Simulation summary

Q: What does RPBE give for Pt at the Mo(110)/α-quartz SiO₂(0001) coincidence interface with O-terminated SiO₂ (1 solute per 1.19 nm², 17:6 surface unit cell match, twist angle 4.7°, SiO₂ strain -0.9% and -4.3%) (remark: not checked against measurements; an idealized interface, with no sites tried inside the SiO2; the partner has distorted)?
A: The segregation energy at the preferred site with respect to the substitutional position in bulk Mo (negative = exothermic) is -1.07 eV.

Task: estimate the RPBE result for Co at the coincidence interface of Mo(110) with Ru(0001) (one solute atom per 1.05 nm², matched at 15:16 surface cells, rotated by 24.7°, Ru strained by 3% and 0.9%) (remark: not checked against measurements; an idealized interface, with no sites tried inside the Ru).
Answer: segregation energy at the preferred site with respect to the substitutional position in bulk Mo (negative = exothermic) -0.50 eV